DFT results

Formula & Symmetry & Case & Theory & Result \\
\hline
H$_{2}$HgF$_{4}$ & C2/m & - & optB88-vdW & volume 11.2 Å3/atom \\
CuAu-ordered CuInS2 & P-4m2 & +1% biaxial strain in the (100) plane & r²SCAN & strain energy per atom 1.711 meV atom⁻¹; mean in-plane stress σ$_{∥}$ (positive = tensile) 1.287 GPa \\
MnNb & Pm-3m & - & r²SCAN & C$_{44}$ 78.85 GPa; isotropic Poisson ratio (VRH) 0.300; polycrystalline longitudinal elastic wave velocity v$_{l}$ 6.606 km/s; transverse elastic wave velocity in the polycrystal 3.531 km/s; θ$_{D}$ from the mean sound velocity 484.9 K \\
KRbNa$_{2}$ZrS$_{3}$Se & Cm & - & PBEsol & θ$_{D}$ from the mean sound velocity 140.9 K \\
Ga$_{2}$B$_{2}$As$_{3}$Sb & Cm & - & r²SCAN & volume 19.1 Å3/atom \\
intermetallic Ag$_{3}$Ga & P$\bar{6}$m2 & - & HSE06 & theoretical electronic band gap 0.00 eV \\
cadmium indium telluride (CdIn$_{2}$Te$_{4}$) & I4/m & - & HSE06 & min. optical phonon freq. at Γ (imag. as negative) 45.76 1/cm \\
scandium calcium tin oxide (Sc$_{2}$CaSnO$_{6}$) & R3 & - & r²SCAN & volume 12.4 Å3/atom \\
Sc2Se3 & Immm & -0.5% uniaxial strain along [010] & r²SCAN & min. optical phonon freq. at Γ (imag. as negative) 77.69 1/cm \\
NiO$_{2}$F$_{2}$ & P$\bar{1}$ & -1.2% uniaxial strain along [010] & vdW-DF & theoretical electronic band gap 0.69 eV \\
Ca4BiTe2Br & I4/mmm & - & r²SCAN & ε$_{s}$ 13.4 \\
intermetallic IrNiCu & I4mm & on the lattice of CoNiCu & HSE06 & density of states within about 0.2 eV of the Fermi energy 0.619 states/eV per atom; mean Fermi velocity ⟨v$_{F}$⟩ 4.241 10⁵ m/s \\
CSi7 & R3m & - & HSE06 & density of states within about 0.2 eV of the Fermi energy 0.018 states/eV per atom \\
intermetallic RhIr$_{2}$ & I4/mmm & - & r²SCAN & resistivity ρ at 300 K 5.6 micro-ohm cm \\
Ag4I3Br & I-42m & - & SevenNet-0 (machine-learned potential) & bulk modulus B$_{0}$ 23 GPa \\
Sr$_{2}$GeO$_{4}$ & I4/mmm & +2% biaxial strain in the (001) plane & rigid-ion Morse (force field) & strain energy per atom 6.152 meV atom⁻¹; mean in-plane stress σ$_{∥}$ (positive = tensile) 3.575 GPa \\